First-principles data

Formula; Symmetry; Case; Theory; Remark; Result
beta-dibarium titanate; -; O monovacancy (VO); r2SCAN, against HSE06's band edges; -; "defect acceptor level above the valence band edge 5.30 eV; energy separation between the deepest defect level and the nearest band edge 2.30 eV"
GeSiSe4; I-4; As on Se's site; r2SCAN, against HSE06's band edges; -; "defect acceptor level above the valence band edge 2.18 eV; photon energy at the acceptor emission maximum 0.28 eV; classical carrier capture barrier ΔEb 0.04 eV"
GaZnLiS3; Cm, no. 8; P substituting for S (PS); r2SCAN+rVV10, against HSE06's band edges; -; "defect acceptor level above the valence band edge 0.76 eV; energy separation between the deepest defect level and the nearest band edge 0.76 eV; photon energy at the acceptor emission maximum 2.17 eV; classical carrier capture barrier ΔEb 2.44 eV"
GeB4O7; Pmn21, no. 31; N substituting for O (NO); r2SCAN, against HSE06's band edges; -; "defect acceptor level above the valence band edge 1.81 eV; energy depth of the deepest N-related level 1.81 eV"
BeZnSe2; Pna21, no. 33; As substituting for Se (AsSe); r2SCAN+rVV10, against HSE06's band edges; -; "defect acceptor level above the valence band edge 0.86 eV; energy separation between the deepest defect level and the nearest band edge 0.86 eV; photon energy at the acceptor emission maximum 2.46 eV; classical carrier capture barrier ΔEb 3.99 eV"
Ca3Al2P4; C2/c; Si on P's site; r2SCAN, against HSE06's band edges; -; "defect acceptor level above the valence band edge 0.50 eV; energy separation between the deepest defect level and the nearest band edge 0.50 eV; photon energy at the acceptor emission maximum 1.08 eV; classical carrier capture barrier ΔEb 0.83 eV"
SnZrO3; P21/c, no. 14; N substituting for O (NO); r2SCAN+rVV10, against HSE06's band edges; -; "defect acceptor level above the valence band edge 0.69 eV; energy depth of the deepest N-related level 0.69 eV"
AlMg2LiTe4; I-42m, no. 121; Li antisite on the Mg site (LiMg); r2SCAN, against HSE06's band edges; -; "defect acceptor level above the valence band edge 0.67 eV; energy separation between the deepest defect level and the nearest band edge 0.67 eV"
RhScO3; R32, no. 155; Mg substituting for Sc (MgSc); a hydrogen-like model (on r2SCAN's band mass); a hydrogen-like estimate; "defect acceptor level above the valence band edge 0.13 eV; energy separation between the deepest defect level and the nearest band edge 0.13 eV"
Li5Ba6Cu5MgGe4Si2S24; P1; P on S's site; r2SCAN, against HSE06's band edges; -; "defect acceptor level above the valence band edge 1.03 eV; energy separation between the deepest defect level and the nearest band edge 1.03 eV; classical carrier capture barrier ΔEb 3.53 eV"
Sr8Al12SnO24; Pm-3m; Be on Al's site; r2SCAN, against HSE06's band edges; -; "defect acceptor level above the valence band edge 0.78 eV; energy separation between the deepest defect level and the nearest band edge 0.77 eV"
GaMg4AgY3K3Se3S9; P3, no. 143; P substituting for S (PS); r2SCAN, against HSE06's band edges; -; "defect acceptor level above the valence band edge 0.93 eV; energy separation between the deepest defect level and the nearest band edge 0.93 eV"
Cs2Sb2TeS3; P-1, no. 2; Sn substituting for Sb (SnSb); r2SCAN+rVV10, against HSE06's band edges; -; "defect acceptor level above the valence band edge 0.96 eV; energy separation between the deepest defect level and the nearest band edge 0.96 eV"
Sn2PbI6; P-31m, no. 162; Tl substituting for Pb (TlPb); r2SCAN+rVV10, against HSE06's band edges; relaxed again to a c axis 8% shorter than its try's; "defect acceptor level above the valence band edge 0.40 eV; energy separation between the deepest defect level and the nearest band edge 0.40 eV; photon energy ħω_max at the maximum of the defect emission band 1.51 eV; classical carrier capture barrier ΔEb 1.19 eV"
K2CuNbOTe3; P21/c; Sb on Te's site; r2SCAN, against HSE06's band edges; -; "defect acceptor level above the valence band edge 1.24 eV; energy separation between the deepest defect level and the nearest band edge 0.83 eV"
RbZn2GaS4; C2/c; P on S's site; r2SCAN, against HSE06's band edges; -; "defect acceptor level above the valence band edge 1.44 eV; energy separation between the deepest defect level and the nearest band edge 1.44 eV; classical carrier capture barrier ΔEb 1.56 eV"